DFT results

formula  symmetry  theory  elastic constant C13 [GPa]  elastic constant C33 [GPa]  elastic constant C44 [GPa]  Poisson's ratio (Hill average)  longitudinal speed of sound in a polycrystal [km/s]  transverse speed of sound in a polycrystal [km/s]
MgScAlHfO₆  R3, no. 146  DFT (PBEsol)  110.4  270.8  86.40  0.290  7.297  3.970